WC run on (001)-oriented MoSi2-type OsAl2 surface, 16.6 Å film (remark: doubtful: it includes the strain energy of another functional's geometry) finished: surface energy = 2.09 J/m²
HSE06 run on (010)-oriented K2PbSSe surface (P2_1/m), 6.5 Å film finished: surface energy = 0.21 J/m²
WC run on (001)-oriented silver trifluoride surface (Pnma), 8.4 Å film (remark: doubtful: it includes the strain energy of another functional's geometry) finished: surface energy = 0.42 J/m²
HISS run on (001)-oriented IrPTe surface (P2_13), 12.0 Å film (remark: doubtful: it includes the strain energy of another functional's geometry) finished: surface energy = 1.39 J/m²
vdW-DF3-opt2 run on (100)-oriented Cs3VO2S2 surface (Imm2), 16.3 Å film (remark: doubtful: it includes the strain energy of another functional's geometry) finished: surface energy = 0.13 J/m²
rMS-RPBEl run on VCrFeSi (F-43m), (110) surface, 4.0 Å film (remark: doubtful: it includes the strain energy of another functional's geometry) finished: surface energy = 2.33 J/m²
EAM (force field) run on TiMo2 (P-3m1), (10-10) surface, 7.6 Å film finished: surface energy = 2.34 J/m²
r2SCAN+D3(BJ)-ATM run on K2VBr6 (C2/m), (001) surface, 11.8 Å film finished: surface energy = 0.15 J/m²
LDA run on (110)-oriented NiAu2 surface (I4/mmm), 8.0 Å film (remark: doubtful: it includes the strain energy of another functional's geometry) finished: surface energy = 2.09 J/m²
EAM (force field) run on Co2PtNi4 (Imm2), (010) surface, 3.5 Å film finished: surface energy = 2.22 J/m²
PBEsol run on CrIrNi (P21/m), (010) surface, 4.2 Å film finished: surface energy = 2.67 J/m²
PET-OMat-S (machine-learned potential) run on Hf2ZrMo3N6 (P-62m), (10-10) surface, 4.4 Å film finished: surface energy = 1.90 J/m²
HSE12 run on (010)-oriented Hg2Zn2STe3 surface (Cm), 10.8 Å film (remark: doubtful: it includes the strain energy of another functional's geometry) finished: surface energy = 0.15 J/m²
PBEsol run on Ti2CrRh (P4/mmm), (110) surface, 4.2 Å film finished: surface energy = 2.46 J/m²
MACE-MPA-0+D3(BJ) (machine-learned potential) run on (110)-oriented aluminum tetraoxycarbide surface (Cmc2_1), 9.6 Å film finished: surface energy = 2.19 J/m²
LDA run on (010)-oriented TiCoP surface (Pnma), 7.0 Å film (remark: doubtful: it includes the strain energy of another functional's geometry) finished: surface energy = 3.17 J/m²
r2SCAN+SOC run on (100)-oriented LaRuIrP2 surface (P4/nmm), 6.3 Å film (remark: doubtful: it includes the strain energy of another functional's geometry) finished: surface energy = 1.52 J/m²
TM run on (111)-oriented RuIr3 surface (Pm-3m), 8.8 Å film (remark: doubtful: it includes the strain energy of another functional's geometry) finished: surface energy = 3.01 J/m²
r2SCAN+rVV10 run on InAu2Sb (Pmmn), (100) surface, 4.4 Å film (remark: doubtful: it includes the strain energy of another functional's geometry) finished: surface energy = 0.80 J/m²
r²SCAN run on Zr5MnSb2 (I4/mcm), (101) surface, 12.2 Å film (remark: doubtful: it includes the strain energy of another functional's geometry) finished: surface energy = 1.69 J/m²
r²SCAN run on (111)-oriented L12 Fe3Ni surface, 6.0 Å film (remark: doubtful: it includes the strain energy of another functional's geometry) finished: surface energy = 2.15 J/m²
r2SCAN+rVV10 run on (110)-oriented Co2PdAl3 surface (P4/mmm), 5.9 Å film finished: surface energy = 2.22 J/m²
PET-OMat-S (machine-learned potential) run on LaIrIn2 (Cmcm), (010) surface, 15.3 Å film finished: surface energy = 0.70 J/m²
vdW-DF run on (100)-oriented LuCuAs2 surface (P4/nmm), 9.5 Å film (remark: doubtful: it includes the strain energy of another functional's geometry) finished: surface energy = 1.08 J/m²